PBE+D3(BJ) gives ReSTe [R3m] (P = 6 GPa) an electronic DOS in a window of about ±0.2 eV centered on the Fermi energy of 0.664 states/eV per atom and a Fermi velocity averaged over the Fermi surface of 3.697 10⁵ m/s.
DFT-PBE gives HoCoCd$_{2}$Ga$_{3}$ intermetallic [P$\bar{4}$m2] ((001)-plane biaxial strain: -3%) a net spin moment of 0.53 μB per atom.
GFN1-xTB (tight binding) gives the gallium aluminum phosphide GaAl$_{2}$P$_{3}$ [I$\bar{4}$m2] ((100)-plane biaxial strain: -2%) a V/N of 21.2 Å3/atom.
DFT-PBEsol gives In2Sc3N5 [R-3m] a calculated direct gap E$_{g}$,dir of 1.155 eV.
PET-OMAD-S+D3(BJ) (machine-learned potential) predicts that ordered Mg$_{0.5}$Zn$_{0.5}$Se [R3m] (-1.5% [0001] uniaxial strain) has a strain energy per atom of 1.194 meV atom⁻¹ and a stress along the uniaxial loading direction (positive for tension) of -1.076 GPa.
vdW-DF-cx gives tungsten mononitride [P6$_{3}$mc] (remark: doubtful) a Fermi velocity averaged over the Fermi surface of 3.986 10⁵ m/s.
DFT (LDA) predicts that In2Si2O7 [C2/m] (+1.5% biaxial strain in the (100) plane) has a strain energy per atom of 3.572 meV atom⁻¹ and a direction-averaged in-plane stress σ$_{ip}$ (positive for tension) of 3.397 GPa.
HSE06@PBE gives BiPO4 [Cmcm] (+0.75% biaxial strain in the (010) plane) a calculated direct gap E$_{g}$,dir of 5.535 eV.
DFT (LDA) gives As2SeTe2 [R-3m] (remark: doubtful: it includes the strain energy of another functional's geometry) a formation energy of -0.08 eV atom⁻¹.
PET-OMat-S (machine-learned potential) predicts that ordered Zr$_{0.5}$Ti$_{0.5}$Si [Pmc2$_{1}$] has a formation energy of -0.82 eV atom⁻¹.
r2SCAN+D3(BJ) predicts that TaMoS$_{2}$Se$_{2}$ [P$\bar{6}$m2] has an electronic DOS in a window of about ±0.2 eV centered on the Fermi energy of 0.415 states/eV per atom.
DFT-r2SCAN gives ordered Si$_{0.5}$Ge$_{2.5}$Sb$_{4}$ [Pm] (remark: doubtful: it includes the strain energy of another functional's geometry) a formation energy of 0.34 eV atom⁻¹.
DFT-PBEsol gives monoclinic GaAlO$_{3}$ [C2/m] (-1.6% [100] uniaxial strain) a largest O–ligand distance in the first coordination shell of 2.071 Å and an average Poisson strain of 0.480 %.
DFT-r2SCAN gives Na2Mn3TaO8 [R-3m] (remark: not the ground state) an electronic DOS in a window of about ±0.4 eV centered on the Fermi energy of 0.368 states/eV per atom, a spin polarization P close to the Fermi level of 99.98 % and a largest on-site spin moment of 3.804 μB.
r2SCAN+D3(BJ) gives GeSi4C5 [R3m] a V/N of 10.5 Å3/atom.
DFT-r2SCAN gives NbRu intermetallic [P$\bar{6}$m2] an electronic DOS in a window of about ±0.2 eV centered on the Fermi energy of 1.141 states/eV per atom and a Fermi velocity averaged over the Fermi surface of 4.131 10⁵ m/s.